Calculated properties

Task: estimate the HSE06@PBE result for TeO2 (space group #19).
Answer: computed bandgap energy 4.1 eV
Experiment gives TeO2 (α, P41212) an optical gap of 3.75 eV.

Q: What does hybrid DFT (HSE06) give for an ultrathin sheet of Sn2Ge2Se5O3?
A: The computed bandgap energy is 0.4 eV.